DFT results

Q: What does HSE06 with independent particles give for CuAlGeSiAs4 (space group I-4)?
A: The electronic dielectric constant ε_∞ (HSE06, IPA) is 11.00 and the α at 193 nm based on the HSE06 electronic structure is 170.51 per μm.

Task: estimate the HSE06 with independent particles result for PdCa₃P₂ (space group Pnma, no. 62).
Answer: electronic dielectric constant ε_∞ (HSE06, IPA) 9.70 and α at 248 nm based on the HSE06 electronic structure 91.38 per μm

Q: What does HSE06 with independent particles give for ZrSrSe₃ (space group Pnma, no. 62)?
A: The electronic dielectric constant ε_∞ (HSE06, IPA) is 7.85 and the α at 248 nm based on the HSE06 electronic structure is 61.41 per μm.

Task: estimate the HSE06 with independent particles result for Cu₂Pb₅Se₆ (space group P4mm, no. 99).
Answer: electronic dielectric constant ε_∞ (HSE06, IPA) 13.44 and α at 248 nm based on the HSE06 electronic structure 118.06 per μm

Q: What does HSE06 with independent particles give for CsGe₈H (space group P2/m, no. 10)?
A: The electronic dielectric constant ε_∞ (HSE06, IPA) is 11.64 and the α at 193 nm based on the HSE06 electronic structure is 157.68 per μm.